* CCHCHCHCCHCHC* + O* -> CCHCHCCCHCHC* + OH* on Pt (111): r2SCAN+rVV10//rev-vdW-DF2 (remark: not checked against measurements) reaction energy (each species adsorbed separately) 0.19 eV